Computed values

- Ti-Mo-Rh compound Ti3MoRh2 (P-3m1, No. 164), (10-10) facet, slab thickness = 3.8 Å: GAM (remark: doubtful: it includes the strain energy of another functional's geometry) specific surface energy 2.81 J/m2
- MoN2 (P-6m2), (11-20) surface, 14.4 Å film: PET-OMat-S (machine-learned potential) specific surface energy 2.51 J/m2
- ordered LiBa0.5Sr0.5Sb (P-3m1, No. 164), (11-20) facet, slab thickness = 4.8 Å: r²SCAN specific surface energy 0.59 J/m2
- RbIrTe2 (rubidium iridium telluride) (R-3m, No. 166), (11-20) facet, slab thickness = 6.2 Å: PET-OMAD-S (machine-learned potential) specific surface energy 0.62 J/m2